First-principles data

| compound | space group | case | method | remark | workfunction [eV] | experimental value |
|---|---|---|---|---|---|---|
| Ca5RhPd4 | P4/mmm | (110) surface, 9.9 Å film | MVS | - | 3.06 | - |
| TiCo2Sn | P4/mmm | (110) surface, 6.5 Å film | DFT (PBEsol) | - | 4.46 | - |
| RhPt2Ga2 | P-3m1 | (0001) slab, 10.4 Å film | r2SCAN+SOC | - | 4.90 | - |
| SrZn2AlSi | I4mm | (100) slab, 8.5 Å film | r2SCAN meta-GGA | - | 3.54 | - |
| MgNi2In | - | (10-10) film, about 11 Å thick (on the ordered crystal's own axes), with Ga for the outermost In | DFT (PBEsol) | - | 4.55 | - |
| Ti2TaMo3 | - | (110) film, about 9 Å thick, with Zr for the outermost Ti | DFT (PBEsol) | - | 4.36 | - |
| SrYSb | I4/mmm | (100) slab, 9.5 Å film | r2SCAN meta-GGA | - | 3.04 | - |
| Ti4WRu3 | P4/mmm | (110) slab, 4.3 Å film | DFT (PBEsol) | - | 4.22 | - |
| Ti3S | Cmcm | (110) surface, 9.4 Å film | WC | - | 2.77 | - |
| Zr | Fm-3m | (110) surface, 11.0 Å film | HSE06 hybrid DFT | - | 3.12 | Zr (phase not stated): work function 4.13 eV (Richardson plot, A = 330 A/cm2/K2, thermionic emission) |
| Sc7Rh2Se2 | Imm2 | (010) slab, 7.0 Å film | HSE06 hybrid DFT | - | 3.63 | - |
| TaAsTe | Immm | (001) slab, 19.3 Å film | r2SCAN meta-GGA | - | 4.91 | - |
| Au2Cu | I4/mmm | (001) slab, 5.5 Å film | HSE06 hybrid DFT | doubtful | 4.77 | - |
| SrPtAgGa2 | P4/nmm | (100) slab, 8.8 Å film | HSE12s | - | 3.61 | - |
| ZrRhZnIn | F-43m | (110) slab, 6.9 Å film | DFT (PBEsol) | - | 4.19 | - |
| MoCo2 | Cmcm | (001) surface, 4.1 Å film | DFT (PBEsol) | - | 4.92 | - |